First-principles data

Crystal	Space group	System	Functional	Remark	Formation energy [eV/atom]
PtKCsC2	P2/m	1:1 superlattice	DFT (PBE)	doubtful: it includes the strain energy of another functional's geometry	-0.1
ScTaO4	Cmmm	-	RPBE	doubtful: it includes the strain energy of another functional's geometry	-3.0
SnPdTe2	P21/m	-	DFT (LDA)	doubtful: it includes the strain energy of another functional's geometry	-0.2
Ge4S3Se4Te	P3m1	-	r²SCAN+D3(BJ)	-	-0.2
ReVHf	Imma	-	DFT (PBE)	doubtful: it includes the strain energy of another functional's geometry	-0.4
MoTiSi2	P-6m2	-	PET-OMAD-S (machine-learned potential)	-	-0.4
GaAlLa2O6	P4/mmm	2:2 superlattice	DFT (PBEsol)	-	-3.1
NiCoFe	I4mm	-	DFT (PBE)	doubtful: it includes the strain energy of another functional's geometry	0.0